{"formula": "aqueous [CrO2F3(OH)]²⁻", "case": "distorted octahedral, singlet", "xc": "ωB97M-V/SMD//B3LYP-D4 with no outer waters", "lowest Wiberg bond order from Cr to F": 0.27, "highest Wiberg bond order from Cr to F": 0.45, "lowest Wiberg bond order from Cr to oxo": 1.81, "highest Wiberg bond order from Cr to oxo": 1.85, "Wiberg bond order from Cr to hydroxide": 0.69}
{"formula": "hexagonal gallium nitride", "case": "vacancy on the nitrogen sublattice, charge +1, atom: Ga with 3 N at 1.93 to 1.94 Å, 1.9 Å from the defect", "xc": "PBEsol ΔSCF on r2SCAN geometries", "remark": "such values missed their lab check, which had only other elements", "core-level Ga 2p binding-energy shift (relative to the perfect crystal) [eV]": 0.60}
{"formula": "alpha-quartz silica", "case": "nitrogen at the oxygen position neighboring gallium at the silicon position, charge +1, spin 1/2, about C1 symmetry, nucleus: O with 1 Si at 1.60 Å and 1 Ga at 1.77 Å, 2.67 Å from the atom with the most spin", "xc": "r2SCAN on HSE06 geometries", "quadrupole coupling eQVzz/h of ¹⁷O [MHz]": -4.52, "net spin on the atom (in its Voronoi cell) [electrons]": 0.011}
{"formula": "conversion of adsorbed CH₂NCH and adsorbed oxygen into adsorbed CH₂NC and adsorbed OH on Cu(111)", "xc": "rev-vdW-DF2", "C-H distance in the transition state (breaking bond) [Å]": 1.27, "H-O distance in the transition state (forming bond) [Å]": 1.36, "magnitude of the transition state's imaginary frequency (rigid slab) [cm-1]": 1175, "net Bader charge on the adsorbate in the transition state [e]": -0.97, "zero-point correction to the forward barrier [eV]": -0.15}
{"formula": "gaseous P(NCO)3", "case": "name: tris(isocyanato)phosphine", "xc": "binary-encounter-Bethe (BEB) theory on Hartree-Fock orbitals with an ωB97M-V threshold", "remark": "not checked against measurements", "total electron-impact ionization cross section at 70 eV [Å²]": 13.6, "total electron-impact ionization cross section at 100 eV [Å²]": 14.0, "total electron-impact ionization cross section at 200 eV [Å²]": 12.0, "total electron-impact ionization cross section at 500 eV [Å²]": 7.45, "total electron-impact ionization cross section at 1000 eV [Å²]": 4.63}
{"formula": "diamond-cubic Ge", "sg": "Fd-3m", "case": "B on Ge's site next to interstitial H, at the measured lattice, charge 0, C3v symmetry, atom: the defect's H, with 1 B and 1 Ge as neighbours", "xc": "r2SCAN meta-GGA", "on-site force constant (stiffest axis, with all other atoms held) [eV/Å²]": 12.8, "on-site force constant (middle axis, with all other atoms held) [eV/Å²]": 0.90, "on-site force constant (softest axis, with all other atoms held) [eV/Å²]": 0.88, "harmonic zero-point energy with H less that with D [meV]": 51}
{"formula": "gas-phase reaction ZnCl(NH2) → ZnCl + NH2", "xc": "ωB97M-V//PBE0-D3(BJ)", "remark": "not checked against measurements", "bond dissociation enthalpy at 298 K [kJ/mol]": 344.9, "Gibbs energy of reaction at 298 K and 1 bar [kJ/mol]": 302, "Gibbs energy of reaction at 500 K and 1 bar [kJ/mol]": 272, "Gibbs energy of reaction at 700 K and 1 bar [kJ/mol]": 243}
{"formula": "a-InGaZnO₄ obtained at a quenching rate of 3 K ps⁻¹", "case": "Zn atom (neighbours O at 1.93, 1.95 and 2.10 Å; H at 1.60 Å; nearest metal Ga at 2.78 Å; 1.6 Å from the defect) at interstitial H (charge -1; as H on metal; nearest metals Zn at 1.6 Å, Ga at 2.0 Å, Zn at 2.2 Å, Zn at 2.8 Å and Ga at 2.9 Å)", "xc": "LAK ΔSCF on r2SCAN geometries", "remark": "not checked against measurements; a learned potential made the glass; usually not the lowest form at this charge; without the cell's charged background, about 0.2 eV higher per unit of positive charge", "core-level Zn 2p binding-energy shift (relative to its element's mean in the defect-free film) [eV]": 0.21}
{"formula": "Ta(NH)Br* on the N-terminated ε-TaN(101̄1) surface", "xc": "r2SCAN+rVV10//rev-vdW-DF2", "remark": "the same calculation in rev-vdW-DF2 missed its lab check", "formation energy (against Ta(s), HBr(g), NH3(g) and H2(g)) [eV]": -3.58}
{"formula": "clean TiN (100) facet", "case": "bis(ethylcyclopentadienyl)ruthenium adsorbed on a full inhibitor layer of 3-hexyne (bound by hexyne → C6H9* + ½ H2; 2.8 per nm²), 1.78 nm² cell, gas at 10 Pa", "xc": "transition-state theory on optB88-vdW//r2SCAN+rVV10", "remark": "not checked against measurements; its electronic state is in doubt; with estimated vibrations", "log10 of the equilibrium fractional coverage by the intact molecule, ignoring reactions (250 °C)": -6.3}
{"formula": "tetragonal BaTiO3", "sg": "P4mm", "case": "Cr on Ba's site", "xc": "DD-RSH-CAM", "remark": "the perfect host is probably unstable at 0 K; less sure for a partly filled d or f shell; this method missed its lab check", "transition level above valence band (+3/+1) [eV]": 1.23, "transition level below conduction band (+3/+1) [eV]": 3.13, "transition level above valence band (+1/0) [eV]": 2.57, "transition level below conduction band (+1/0) [eV]": 1.79}
{"formula": "AlMeCl2 adsorbed on bare Ru(0001)", "case": "coverage 0.99 per nm², intact", "xc": "r2SCAN+rVV10", "remark": "this method missed its lab check; counts from the monomer, though the vapour can be largely dimers; at best metastable, as a reacted form is lower in r2SCAN+rVV10", "adsorption energy (negative if bound) [eV]": -2.56}